r²SCAN+rVV10 gives U2O3Cl4 [C2/m] a shear modulus G of 19 GPa and a modulus of elasticity of 47 GPa.